Calculated properties

According to DFT (PBEsol), Ru₂AsSe (No. 25) (lattice parameters set to Ru₂AsS values) has an electronic DOS in a window of about ±0.2 eV centered on the Fermi energy of 0.502 states/eV per atom and a mean magnitude of the group velocity on the Fermi surface of 3.839 10⁵ m/s.